Relaxed structures from a DFT study of randomly placed interstitial O atoms in VSi2 (P6222); 12.2 per 100 lattice sites, begun with parallel moments

They can include metastable forms, forms that only their symmetry keeps from distorting, and reference structures, such as a clean host or a free molecule. Many lattices were held, and may come from another functional. Learned potentials proposed many of the starting structures, and made any amorphous part.

A periodic cell (23 O, 126 Si and 63 V atoms), relaxed in PBEsol with the lattice free:
212
Lattice="-11.6495 4.0854 0.1334 2.4552 4.0202 -13.1306 -6.8694 -12.1242 -6.4962" pbc="T T T"
V -5.545 -6.052 -18.505
V -10.224 -5.999 -18.454
Si -7.847 -4.779 -18.439
Si -14.88 -3.309 -18.429
Si -12.545 -4.607 -18.337
O -9.206 -2.7 -17.343
V -6.643 -8.28 -16.539
Si -2.311 -2.92 -16.54
Si -9.07 -6.797 -16.436
Si -4.293 -6.781 -16.432
Si -6.642 -5.335 -16.372
Si -4.519 -1.375 -16.431
V -11.431 -0.079 -16.386
Si -11.375 -5.36 -16.323
V -13.776 -4.077 -16.26
V -4.438 -4.097 -16.258
Si -6.717 -2.75 -16.294
Si -9.179 -1.158 -16.336
Si -16.078 -5.225 -16.178
V -8.949 -4.311 -16.18
Si -13.777 -1.326 -16.194
Si -11.591 -2.668 -16.147
O -2.083 -1.608 -15.415
O -11.528 1.687 -15.325
O -6.624 -6.795 -15.215
V -3.283 1.924 -14.491
Si -9.932 -7.603 -14.337
V -12.601 -5.866 -14.258
V -5.652 -1.927 -14.282
Si -5.421 0.57 -14.316
V -8.117 2.23 -14.264
V -8.061 -5.94 -14.155
Si -10.356 -4.63 -14.217
V -10.122 -2.06 -14.223
Si -7.882 -0.872 -14.241
Si -3.329 -0.742 -14.232
Si -0.847 0.613 -14.225
Si -10.273 0.862 -14.249
Si -5.784 3.26 -14.155
Si -5.404 -7.474 -14.094
Si -5.663 -4.731 -14.126
Si -12.659 -3.377 -14.062
Si -7.873 -3.383 -14.124
Si -12.643 -0.554 -14.088
Si -7.931 4.786 -14.109
Si -14.879 -4.666 -14.021
Si -3.255 -3.622 -14.042
V -14.913 -2.022 -14
Si -10.234 3.612 -14.015
V -12.686 1.922 -13.672
O -7.651 0.633 -13.262
O -12.108 -7.393 -13.171
O -11.441 -1.219 -12.957
O -4.657 -2.949 -12.911
O -2.863 1.79 -12.553
V -10.454 -6.204 -12.445
Si -7.758 -7.509 -12.225
V -6.052 1.787 -12.233
Si 1.37 3.491 -12.134
Si -0.952 4.691 -12.08
V -7.843 6.227 -12.063
V -5.666 -6.072 -11.987
Si -7.987 -4.793 -12.004
Si -10.303 -3.426 -11.994
Si -1.026 -0.636 -11.962
V -0.889 2.03 -11.955
Si -8.008 3.323 -11.961
Si -5.775 4.731 -12.001
Si -5.556 -8.757 -11.912
Si -12.535 -4.693 -11.923
V -8.016 -2.172 -11.868
V -3.225 -2.026 -11.923
Si -5.743 -0.708 -11.937
Si -3.514 0.331 -11.891
V -10.313 2.096 -11.937
Si -3.181 3.423 -11.862
Si -10.441 4.791 -11.919
V -14.912 -6.012 -11.839
Si -3.262 -4.932 -11.843
Si -15 -3.383 -11.818
Si -10.261 -0.554 -11.843
Si -5.791 -3.561 -11.727
V -12.76 -2.105 -11.71
Si -8.208 0.676 -11.652
Si -10.048 -8.484 -11.648
Si -12.757 0.688 -11.618
Si -12.593 -7.135 -11.544
O -4.555 2.555 -11.124
O -9.237 -5.611 -10.911
O -9.221 5.452 -10.819
Si -11.384 2.999 -9.876
Si -6.747 -10.836 -9.798
V -6.749 -8.221 -9.766
Si -4.631 -6.773 -9.764
Si -6.752 -5.159 -9.816
V -13.781 -4.228 -9.845
Si -11.396 -2.815 -9.839
Si -4.532 -1.369 -9.816
Si -9.14 -1.35 -9.778
V -2.211 -0.007 -9.788
V -6.81 0.067 -9.761
Si -4.499 1.256 -9.836
Si -6.879 2.748 -9.776
Si -2.068 2.733 -9.824
V -4.486 4.144 -9.838
Si -6.757 5.349 -9.813
V -4.477 -4.137 -9.672
V -9.163 -3.918 -9.66
Si -2.339 -2.658 -9.707
Si -6.87 -2.624 -9.677
V -11.438 -0.163 -9.701
Si 0.075 1.31 -9.702
Si -9.033 -9.23 -9.616
Si -16.109 -5.301 -9.627
Si -13.72 -1.172 -9.587
Si -9.136 1.398 -9.618
Si -13.888 -6.799 -9.523
Si -9.476 -6.574 -9.466
Si -11.649 -5.396 -9.54
V -9.178 3.923 -9.529
V -11.482 -8.063 -9.334
O -7.717 -6.536 -9.315
O -11.658 1.659 -8.838
O -13.789 -2.659 -8.609
V -3.278 1.992 -7.873
Si -5.534 3.28 -7.764
V -10.171 -2.214 -7.75
V -5.541 -2.096 -7.705
Si -0.974 3.195 -7.698
Si -7.939 4.904 -7.652
V -5.702 -10.064 -7.618
Si -5.736 -4.729 -7.563
Si -7.964 -3.498 -7.571
Si -12.519 -3.399 -7.57
Si -3.397 -0.635 -7.608
Si -8.234 -0.473 -7.637
Si -1.054 0.618 -7.613
Si -5.528 0.711 -7.623
Si -10.458 0.86 -7.628
V -7.744 1.976 -7.576
Si -5.601 -7.471 -7.546
V -3.481 -5.982 -7.455
Si -10.326 -4.769 -7.519
Si -3.366 -3.401 -7.545
V -10.337 6.163 -7.48
V -10.567 -9.967 -7.42
Si -7.918 -8.613 -7.396
Si -15.038 -7.299 -7.39
V -12.732 -5.956 -7.417
Si -15.063 -4.715 -7.412
V -1.168 -1.951 -7.397
Si -12.747 -0.42 -7.364
Si -10.407 3.64 -7.386
Si -12.765 -8.556 -7.342
Si -10.283 -7.421 -7.313
V -8.041 -6.072 -7.34
O -7.024 -1.285 -6.641
O -11.354 -1.177 -6.438
O -9.105 2.842 -6.382
O -3.042 2.086 -5.875
V -5.755 -6.066 -5.454
Si -5.72 -8.753 -5.385
V -10.221 -5.944 -5.369
Si -7.993 -4.656 -5.375
Si -3.458 -4.726 -5.399
Si -12.763 -4.526 -5.404
Si -10.418 -3.424 -5.406
Si -5.714 -3.439 -5.448
V -3.483 -1.989 -5.445
Si -5.794 -0.686 -5.449
Si -1.102 -0.576 -5.402
Si -3.612 0.534 -5.35
V -6.023 1.803 -5.366
V -1.023 2.094 -5.375
Si -8.05 -7.413 -5.272
Si -12.898 -7.284 -5.307
Si -15.077 -3.31 -5.308
V -8.307 -2.056 -5.297
V -12.83 -1.971 -5.304
Si -8.185 0.659 -5.272
V -10.6 2.021 -5.276
Si -7.919 3.628 -5.325
Si -10.469 4.863 -5.26
V -15.035 -5.98 -5.216
Si -10.341 -0.519 -5.197
Si -12.889 0.803 -5.196
O -4.885 3.385 -4.823
Si -6.927 -2.796 -3.376
V -9.254 -4.102 -3.306
V -4.567 -3.912 -3.342
Si -11.498 -2.651 -3.29
Si -4.594 -1.335 -3.314
Si -13.769 -1.011 -3.294
V -6.932 -0.264 -3.295
V -2.253 -0.102 -3.333
Si -4.586 1.142 -3.255
Si -9.375 1.172 -3.258
Si -2.291 -2.607 -3.223
V -9.32 4.225 -3.161
Si -9.253 -1.397 -3.142
V -11.614 0.114 -3.118
Si -6.695 2.548 -3.115
Si -11.582 2.788 -3.135
O -8.391 2.523 -2.755
O -2.242 1.452 -2.068
O -6.84 1.204 -1.843
V -1.104 -1.893 -1.099
Si -3.418 -0.822 -1.117
Si -0.955 0.731 -1.062
Si -10.495 3.512 -0.99
Si -5.527 0.506 -0.944
V -8.268 2.225 -0.757

A periodic cell (23 O, 126 Si and 63 V atoms), relaxed in PBEsol with the lattice free:
212
Lattice="-2.357 4.0135 13.0644 11.6812 -4.0519 6.5255 7.0065 12.1004 -0.03" pbc="T T T"
V 3.454 1.947 1.087
Si 3.545 4.594 1.056
Si 6.17 8.936 1.071
V 8.284 10.087 1.139
Si 1.313 0.615 1.181
V 5.807 5.752 1.235
Si 4.705 1.224 3.106
Si 2.307 5.137 3.111
V 2.424 -0.225 3.204
Si 2.347 2.63 3.248
Si 6.966 2.745 3.216
Si 4.647 6.638 3.176
Si 9.149 6.577 3.208
V 7.113 8.023 3.222
Si 4.904 9.228 3.198
Si -0.022 1.245 3.307
V 4.614 3.861 3.255
Si 6.826 5.241 3.344
Si 9.421 9.273 3.318
Si 4.724 -1.3 3.371
Si 7.181 10.775 3.354
V 9.1 3.871 3.46
V 11.778 8.202 3.523
O 7.006 1.408 4.391
O 2.433 1.266 4.483
V 3.249 6.209 5.083
Si 10.487 -0.648 5.343
Si 10.453 4.562 5.332
V 13.158 5.886 5.338
Si 5.822 7.477 5.317
V 8.046 -1.802 5.377
V 10.501 1.943 5.391
Si 3.351 3.402 5.44
Si 5.801 4.598 5.429
V 7.916 6.051 5.402
Si 12.98 8.988 5.428
V 5.85 10.087 5.401
Si 5.833 -0.619 5.479
Si 3.71 0.618 5.501
Si 8.269 0.678 5.543
Si 12.702 3.296 5.47
Si 1.169 4.653 5.477
Si 8.15 8.731 5.45
V 10.485 10.146 5.474
Si 8.105 11.367 5.502
Si 5.894 12.761 5.451
V 1.004 2.108 5.585
V 5.62 2.156 5.626
Si 8.082 3.46 5.582
Si 10.809 7.642 5.56
Si 3.738 8.816 5.605
O 9.95 -2.292 5.839
O 9.902 6.174 5.807
Si 14.915 7.551 5.78
O 4.473 5.394 6.415
O 11.855 -1.353 6.519
O 11.886 6.785 6.701
Si 15.09 3.186 7.37
V 12.829 1.891 7.548
Si 10.57 3.366 7.508
Si 10.463 0.683 7.645
V 3.511 2.076 7.609
V 8.306 2.128 7.59
Si 12.808 4.529 7.58
Si 8.024 4.758 7.613
V 14.976 5.871 7.614
Si 8.049 7.406 7.623
Si 17.81 7.451 7.568
Si 5.749 8.756 7.565
Si 10.148 8.768 7.642
V 8.099 10.099 7.635
V 13.008 10.254 7.572
Si 5.845 11.451 7.581
Si 10.362 11.55 7.573
Si 8.135 12.793 7.561
V 5.849 14.11 7.563
Si 8.293 -0.662 7.674
Si 12.944 -0.647 7.687
Si 5.653 0.687 7.652
Si 1.143 3.374 7.653
Si 5.817 3.492 7.669
Si 3.396 4.686 7.713
V 1.196 6.021 7.651
V 5.853 6.147 7.682
Si 3.398 7.456 7.697
Si 13.094 7.493 7.734
Si 15.232 8.942 7.733
V 3.529 10.148 7.655
V 10.314 6.009 7.813
V 10.48 -2.108 7.853
O 16.511 6.675 8.583
O 11.515 9.381 8.621
O 6.904 1.4 8.773
V 9.31 4.018 9.502
V 14.218 4.026 9.463
Si 11.644 2.541 9.699
V 0.025 4.218 9.695
Si 11.623 5.259 9.715
V 6.89 8.05 9.724
V 2.248 8.301 9.719
Si 6.901 10.723 9.736
V 4.715 12.109 9.746
V 9.286 12.133 9.743
Si 6.926 13.249 9.66
V 11.699 -0.13 9.823
Si 9.419 1.175 9.795
Si 4.543 1.374 9.847
Si 2.391 2.693 9.783
Si 6.905 2.874 9.812
V 4.629 4.062 9.798
Si 6.944 5.403 9.77
Si 4.675 6.766 9.781
Si 9.228 6.754 9.786
Si 14.02 9.325 9.844
Si 4.649 9.357 9.756
Si 9.1 9.393 9.781
Si 11.565 10.885 9.76
Si 9.347 -1.377 9.89
V 6.956 -0.247 9.871
Si 2.288 5.233 9.874
Si 14.031 6.742 9.904
V 11.695 7.851 9.914
V 16.351 8.126 9.959
O -0.095 2.546 10.771
O 2.239 6.699 10.908
O 13.363 3.121 10.974
O 14.145 5.3 11.051
O 9.457 3.422 11.418
Si 7.983 8.755 11.787
V 10.283 10.11 11.775
Si 3.505 11.375 11.812
Si 8.099 11.446 11.799
Si 8.17 0.674 11.911
V 5.849 2.003 11.939
Si 5.823 4.712 11.948
Si 10.418 4.85 11.864
V 8.073 6.025 11.876
Si 5.83 7.332 11.937
Si 10.337 7.357 11.857
V 5.785 10.057 11.899
Si 12.85 11.465 11.939
Si 10.533 12.749 11.901
Si 10.463 -0.69 12.001
V 10.536 1.849 12.002
Si 3.527 3.32 11.976
Si 0.991 7.332 12.017
Si 12.89 8.661 11.973
Si 3.586 8.758 11.965
V 15.113 10.076 11.964
Si 5.767 12.592 11.993
V 8.33 14.048 12
Si -1.111 3.265 12.091
Si 7.88 3.401 12.127
Si 1.279 4.528 12.118
V 3.642 5.907 12.083
V 12.649 6.18 12.086
Si 15.23 7.492 12.067
Si 12.371 3.447 12.302
O 11.577 9.376 13.105
O 3.176 11.502 13.542
Si 8.525 7.482 13.662
V 8.29 10.03 13.791
Si 7.877 12.657 13.879
Si 8.277 -0.621 14.033
Si 5.515 8.632 13.997
Si 10.637 11.412 13.99
Si 10.501 0.629 14.127
Si 5.796 0.671 14.073
V 8.201 1.979 14.112
Si 5.913 3.321 14.107
Si 10.458 3.336 14.13
Si 3.562 4.604 14.14
Si 8.196 4.648 14.118
Si 12.897 4.84 14.149
V 10.526 6.022 14.055
Si 3.401 7.234 14.106
Si 15.239 8.765 14.139
Si 5.857 11.369 14.089
V 3.582 2.018 14.175
Si 1.261 3.226 14.2
V 5.913 6.027 14.215
Si 12.957 7.413 14.201
V 13.079 10.169 14.236
Si 10.464 8.634 14.27
O 9.418 12.508 14.625
O 7.609 7.019 15.027
O 6.809 9.214 15.017
O 8.532 10.502 15.829
V 14.037 12.058 16.001
Si 9.103 6.557 16.147
Si 16.269 10.738 16.141
Si 9.35 1.339 16.22
Si 6.998 2.589 16.229
Si 11.618 2.728 16.181
V 4.707 3.839 16.191
Si 11.578 5.229 16.215
V 11.812 8.278 16.219
Si 11.693 10.841 16.247
V 9.324 3.992 16.296
Si 6.987 5.044 16.333
Si 14.076 6.78 16.263
Si 14.122 9.321 16.269
Si 11.736 13.367 16.31
Si 9.439 9.162 16.533
O 11.506 6.689 17.337
O 14.039 11.609 17.983
Si 8.507 0.416 18.224
V 10.77 1.747 18.269
Si 10.512 4.605 18.437
V 12.945 5.781 18.447
V 15.336 10.032 18.423
Si 13.031 8.8 18.467

A periodic cell (23 O, 126 Si and 63 V atoms, net moment 0.5 μB), relaxed in PBEsol with the lattice free:
212
Lattice="-4.6251 -0.0794 13.0773 11.6791 -4.0633 6.6046 7.0155 12.139 -0.0461" pbc="T T T"
Si 1.121 0.674 1.11
Si 3.497 4.691 1.092
V 5.818 6.061 1.124
Si 5.772 8.741 1.115
V 8.151 10.138 1.103
O 2.426 1.49 2.207
Si 4.359 -1.438 3.091
Si 4.984 1.559 3.125
V 2.209 -0.234 3.242
V 4.666 4.017 3.236
Si 2.387 5.276 3.242
Si 4.649 6.683 3.217
Si 9.301 6.773 3.242
Si 7.087 2.814 3.345
V 9.329 4.077 3.285
Si 6.996 5.399 3.271
V 6.914 8.021 3.257
Si 4.582 9.268 3.261
Si 9.061 9.338 3.292
Si 6.947 10.755 3.253
Si 0.033 1.216 3.396
Si 2.32 2.751 3.44
V 11.713 7.9 3.369
O 6.634 -1.134 4.674
Si 3.741 0.498 4.902
Si 5.74 7.242 5.331
V 10.283 10.051 5.333
V 5.662 10.182 5.284
Si 1.092 -0.699 5.419
V 5.898 2 5.449
Si 8.218 3.358 5.446
Si 1.241 4.613 5.449
Si 5.886 4.671 5.386
V 3.514 5.973 5.418
V 8.175 6.05 5.411
Si 10.476 7.397 5.358
Si 13.115 8.437 5.383
Si 8.174 8.539 5.398
V 8.297 -2.13 5.547
Si 10.531 -0.706 5.468
Si 8.264 0.725 5.471
V 10.496 2.011 5.548
Si 3.604 3.417 5.473
Si 10.51 4.642 5.462
V 12.827 6.004 5.521
Si 15.324 7.281 5.483
Si 3.6 8.614 5.492
Si -1.086 0.625 5.551
V 1.225 1.94 5.575
Si 12.771 3.293 5.589
Si 5.504 -0.664 5.852
O 12.199 9.765 6.056
O 2.889 0.956 6.268
O 6.961 9.256 6.493
V 10.694 6.159 7.393
Si 17.808 7.389 7.385
V 10.762 -2.001 7.491
V 7.952 1.957 7.511
Si 5.755 3.4 7.531
Si 7.999 4.645 7.451
V 5.877 6.043 7.548
Si 10.325 8.722 7.508
Si 8.147 -0.558 7.574
Si 12.907 -0.579 7.599
Si 10.603 0.465 7.597
Si 12.884 4.6 7.642
Si 3.461 4.695 7.6
V 15.166 5.884 7.601
V 1.167 5.962 7.636
Si 3.543 7.301 7.592
Si 13.037 7.394 7.581
Si 15.21 8.858 7.611
V 3.624 9.992 7.599
Si 5.783 11.452 7.619
Si 0.941 0.558 7.678
Si 5.77 0.675 7.733
V -1.208 1.989 7.657
V 12.86 1.967 7.723
V 3.523 2.085 7.698
Si 10.613 3.136 7.674
Si 15.218 3.301 7.671
Si 1.181 3.364 7.654
Si 8.316 7.235 7.699
Si 5.771 8.57 7.659
V 8.226 10.16 7.738
Si 3.456 -0.794 7.782
V 6.024 -2.102 7.964
O 9.639 4.552 8.137
O 16.263 7.501 8.139
O 9.408 -2.542 8.856
O 9.305 2.431 8.923
O 11.022 6.486 9.369
V 11.765 8.352 9.519
Si 6.699 2.529 9.645
Si 6.948 4.935 9.633
V 2.235 0.043 9.722
V 4.643 4.138 9.744
Si 2.243 5.241 9.712
Si 4.768 6.733 9.725
Si 14.065 7.011 9.656
V 2.498 8.107 9.725
Si 9.259 9.06 9.747
Si 6.89 10.824 9.703
V 11.723 -0.159 9.848
V 7.066 -0.076 9.804
Si -0.069 1.284 9.797
Si 2.231 2.566 9.751
V 0.03 3.961 9.845
Si 11.759 4.957 9.76
V 6.951 8.147 9.785
Si 4.703 9.356 9.809
Si 4.776 -1.264 9.899
V -2.319 -0.071 9.859
Si 4.562 1.38 9.877
V 14.083 3.847 9.875
Si 9.32 6.523 9.929
Si 9.335 -1.313 10.048
Si 9.569 1.093 9.974
Si 11.872 2.55 9.981
Si 6.993 -2.715 10.112
V 9.583 3.995 10.147
V 16.353 7.93 10.157
O 13.212 5.681 10.343
O 7.564 6.343 10.408
O 2.316 -1.696 10.835
O 2.223 6.557 10.92
O 7.273 2.44 11.271
O 11.847 7.394 11.462
Si 3.166 3.699 11.613
Si 1.058 -0.841 11.863
Si 3.51 0.45 11.908
Si -1.169 0.624 11.928
V 1.005 2.036 11.887
Si -1.245 3.354 11.937
V 5.858 10.081 11.899
Si 3.582 11.375 11.949
Si 5.842 -0.515 11.989
Si 8.405 0.639 12.028
Si 5.789 7.371 11.983
Si 3.598 8.721 12.006
V 8.374 -2.161 12.076
Si 10.579 -0.727 12.135
V 10.627 1.916 12.058
Si 12.932 3.247 12.113
Si 1.006 4.571 12.128
Si 5.821 4.693 12.115
Si 10.717 4.709 12.143
Si 1.049 7.306 12.069
Si 15.105 7.363 12.144
Si 10.242 7.511 12.108
Si 7.975 8.615 12.1
Si 12.882 8.678 12.105
V 3.766 -1.988 12.221
Si 8.43 3.368 12.165
V 8.361 5.886 12.221
V 3.679 6.033 12.169
V 5.639 1.943 12.293
V 13 5.882 12.328
O 4.034 2.824 12.744
O 6.95 -1.249 13.148
O 2.419 1.249 13.075
Si -1.085 -0.658 13.999
V -0.837 2.018 13.966
Si 5.53 8.648 13.99
Si 10.885 3.351 14.077
V 8.319 10.19 14.073
Si 1.195 0.497 14.165
Si 1.309 3.425 14.236
V 10.808 6.166 14.212
Si 3.426 7.345 14.218
Si 8.258 7.376 14.174
Si 10.418 8.74 14.183
Si 8.244 -3.51 14.327
Si 8.288 -0.703 14.324
Si 3.705 -0.641 14.258
Si 10.534 0.604 14.263
V 8.189 1.806 14.261
Si 6.117 3.405 14.336
Si 12.995 4.592 14.319
Si 3.558 4.743 14.261
Si 8.202 4.76 14.302
V 5.944 6.051 14.267
Si 13.085 7.277 14.28
V 5.972 -2.351 14.421
Si 5.865 0.782 14.438
V 3.731 2.048 14.442
O 9.261 3.419 14.702
O 6.802 9.206 15.008
O 4.441 -2.798 15.531
O 9.44 5.473 15.537
V 2.532 0.154 16.292
Si 9.366 -1.459 16.442
V 7.035 -0.167 16.435
Si 11.548 2.551 16.358
Si 11.862 5.095 16.444
Si 14.149 6.615 16.41
Si 9.42 6.952 16.437
V 11.878 7.7 16.43
Si 7.176 -2.88 16.491
Si 4.661 -1.237 16.477
Si 9.364 1.114 16.466
Si 4.787 1.334 16.507
Si 7.049 2.607 16.499
Si 6.964 5.216 16.499
Si 9.064 9.611 16.48
V 9.343 3.777 16.661
Si 5.928 -3.473 18.524
V 12.962 5.828 18.53
V 8.225 -2.132 18.609
Si 8.185 0.592 18.576
V 10.53 1.921 18.586
Si 10.553 4.554 18.583
